Computed values

LiSrBi [P4/nmm], (100) surface, 12.0 Å film / PBEsol+D3(BJ) / ionization energy: 3.5 eV
MgZn2Te3 [I-4m2], (100) surface, 8.7 Å film / MS0 / ionization energy: 5.6 eV
tetragonal tripotassium vanadate (100) [I-42m, #121], 13.9 Å film / BLYP / ionization energy: 4.2 eV
magnesium difluoride, (110) slab, about 10 Å thick, with Cl for the outermost F / HISS / ionization energy: 7.9 eV
monoclinic ZrSnO4 (010) [C2/c, #15], 10.6 Å film / HSE06 / ionization energy: 8.8 eV
tetragonal MnFe2F8 (101) [I-42m, #121], 8.7 Å film / HSE06 (remark: not the ground state) / ionization energy: 9.1 eV
chalcopyrite CdSnSb2 (110), 9.2 Å film / PBEsol / ionization energy: 4.6 eV
Tl2ZnSnSe4 [I-42m], (100) surface, 8.0 Å film / PBEsol / ionization energy: 5.7 eV
Ge3SiC [Cm], (010) surface, 7.3 Å film / MS-B86bl / ionization energy: 4.7 eV
MgCdZnTe3, (010) slab, about 9 Å thick (on the ordered crystal's own axes), with Se for the outermost Te / PBEsol / ionization energy: 5.6 eV
monoclinic Ge2STe (110) [P21/m, #11], 9.9 Å film / r2SCAN / ionization energy: 5.2 eV
trigonal barium hydride nitride (11-20) [P-3m1, #164], 3.9 Å film / SCAN / ionization energy: 1.8 eV